Simulation summary

When Bi$_{2}$TiO$_{5}$ in Cmc2$_{1}$ (start: r²SCAN, carriers: electrons) is calculated with G0W0@r2SCAN, with spin-orbit coupling where it matters, at 300 K, the electron DOS effective mass (G0W0) is 0.56 m₀.
When ordered AgInSe$_{0.5}$S$_{1.5}$ in C2 is calculated with G0W0@r2SCAN, with spin-orbit coupling where it matters, at 300 K, the electron DOS effective mass (G0W0) is 0.14 m₀.
We ran G0W0@r2SCAN, with spin-orbit coupling where it matters, at 300 K on Sr$_{4}$Nb$_{2}$O$_{9}$ in P6$_{3}$/m and found that its electron DOS effective mass (G0W0) is 2.02 m₀.
We ran G0W0@r2SCAN, with spin-orbit coupling where it matters, at 300 K on Ti2SnO6 in P42/mnm and found that its electron DOS effective mass (G0W0) is 1.53 m₀.
When Ag$_{2}$HgGeSeS$_{3}$ in Pmn2$_{1}$ (start: r²SCAN, carriers: electrons) is calculated with G0W0@r2SCAN, with spin-orbit coupling where it matters, at 300 K, the electron DOS effective mass (G0W0) is 0.13 m₀.
When ordered CdSn$_{0.5}$Si$_{0.5}$As$_{2}$ in I$\bar{4}$ is calculated with G0W0@r2SCAN, with spin-orbit coupling where it matters, at 300 K, the electron DOS effective mass (G0W0) is 0.05 m₀.
When Cd5Te4Se in I-4 (start: r²SCAN, carriers: electrons) is calculated with G0W0@r2SCAN, with spin-orbit coupling where it matters, at 300 K, the electron DOS effective mass (G0W0) is 0.10 m₀.
We ran G0W0@r2SCAN, with spin-orbit coupling where it matters, at 300 K on B1 PbS and found that its electron DOS effective mass (G0W0) is 0.26 m₀.
We ran G0W0@r2SCAN, with spin-orbit coupling where it matters, at 300 K on Ag3SbSe4 in Pmn21 and found that its electron DOS effective mass (G0W0) is 0.15 m₀.